Calculated properties

Task: estimate the GGA-PBEsol result for Bi₂KMg₂Rb (space group P4mm) (remark: doubtful).
Answer: harmonic mean of the directional hole effective masses 0.415 m₀

Task: estimate the vdW-DF2 result for AuH₄NS₄W (space group I4̄) (remark: doubtful).
Answer: harmonic mean of the directional hole effective masses 3.046 m₀

Q: What does r²SCAN give for As₃Be₄PRa₂ (space group Amm2)?
A: The harmonic mean of the directional hole effective masses is 0.230 m₀, the maximum phonon frequency at Γ (simulation cell) is 531.3 cm-1 and the mixing enthalpy with respect to I4/mmm RaBe₂P₂ and I4/mmm RaBe₂As₂ is 1.724 meV atom⁻¹.

Q: What does r²SCAN give for AlCu₂GaO₄ (space group Pnnm) (remark: doubtful: two programs disagree under PBEsol)?
A: The harmonic mean of the directional hole effective masses is 4.216 m₀.

Task: estimate the TASK result for Al₃AsBP₃ (space group Pmm2).
Answer: harmonic mean of the directional hole effective masses 0.347 m₀

Q: What does GGA-PBEsol give for Sr4CaCdO6 (space group C2/m) (remark: doubtful)?
A: The harmonic mean of the directional hole effective masses is 1.464 m₀.

Q: What does TM give for AuNaS₂ (space group C2/m)?
A: The harmonic mean of the directional hole effective masses is 0.524 m₀.

Q: What does GGA-PBEsol give for Al₂InP₂Sb (space group I4̄m2)?
A: The harmonic mean of the directional hole effective masses is 0.207 m₀, the shear modulus (VRH average) is 34.81 GPa, the VRH Young's modulus is 89.07 GPa, the C11 is 121.8 GPa and the C12 is 28.96 GPa.

Task: estimate the LAK result for GeHfO₃ (space group R3m).
Answer: harmonic mean of the directional hole effective masses 1.531 m₀

Q: What does r2SCAN+D3(BJ) give for Ba₂S₅Sb₂ (space group P2₁/c)?
A: The harmonic mean of the directional hole effective masses is 0.867 m₀.

Task: estimate the DFT-LDA result for Cd₄MgSe₆Zn (space group P3m1).
Answer: harmonic mean of the directional hole effective masses 0.200 m₀

Task: estimate the r²SCAN result for Cs2LiIrO6 (space group Fm-3m) (remark: doubtful).
Answer: harmonic mean of the directional hole effective masses 5.419 m₀